Simulation summary

P at the Σ5 (210)[001] symmetric tilt grain boundary in fcc Ir, one solute atom per 0.83 nm² by DFT (r2SCAN) (remark: this method missed its lab check) => segregation energy from a substitutional site in bulk Ir (negative if bound) (most stable site) -2.19 eV